hafnium triselenide (P2_1/m), (001) slab by r²SCAN+rVV10 => specific surface energy 0.2 J/m2
NiPtS2Br2 (P-3m1) by r²SCAN+rVV10 (remark: without scattering by spins) => isotopically pure average lattice thermal conductivity at 300 K (r2SCAN, BTE) 28.76 W/m·K
In2SiTe (I-42d), temperature: 300 by DFT-r2SCAN => c-axis κ_lat at 300 K from first-principles Boltzmann transport (r²SCAN) 5.64 W/m·K
Cs4HgCdSn2 (C2/m), (010) slab by r²SCAN+rVV10 => specific surface energy 0.2 J/m2
Rb24Th12Se37 (P1) by DFT-HSE06 => calculated smallest valence-to-conduction band separation at the same k-point 2.99 eV, calculated band-gap energy (incl. SOC) 2.92 eV
CdIn4P4Se (R3m), temperature: 300 by Boltzmann equation in r²SCAN+rVV10 => average lattice thermal conductivity at 300 K (r2SCAN+rVV10) 12.5 W/m·K, minimum over directions of the lattice thermal conductivity κl at 300 K from r2SCAN Boltzmann transport 8.35 W/m·K, ratio of maximum to minimum directional lattice thermal conductivity at 300 K from the Boltzmann transport equation with the r2SCAN functional 1.75, r2SCAN Boltzmann-equation mean phonon linewidth relative to frequency at 300 K 0.79 %, wave-like tunneling fraction of the lattice thermal conductivity at 300 K from the Boltzmann transport equation with r2SCAN 0.62 %
BaB2C8 (P2_1/c) by DFT-HSE06 => calculated smallest valence-to-conduction band separation at the same k-point 0.79 eV, density 2.88 g/cc, ΔE vs. competing phases 3 meV atom⁻¹
MgCdGeO4 (P4122) by DFT-HSE06 => heat of formation -1.9 eV atom⁻¹
VPd2 (Immm) by DFT-r2SCAN => density 10.12 g/cc, ΔE vs. competing phases -48 meV atom⁻¹, atomisation energy per atom 4.60 eV atom⁻¹, density of states at the Fermi level 0.63 per eV per atom
SbAsTe2Se (R3m) by HSE06 with spin-orbit coupling => ΔEg (smallest vertical gap minus band gap, HSE06 with SOC) 0.00 eV, Eg(HSE06) − Eg(HSE06+SOC) 0.34 eV
LaNiC (P42/mmc), compare: mixture by RPBE => RPBE equilibrium volume 17.85 Å3/atom, RPBE enthalpy of formation ΔHf at 0 K -0.262 eV atom⁻¹
Zn3Mn2FeSn6N12 (I-4) by DFT-r2SCAN => average volume per atom 14 Å3/atom